DFT results

SmPt2In (space group P63/mmc) by PBE → atomic volume 21.2 Å^3/atom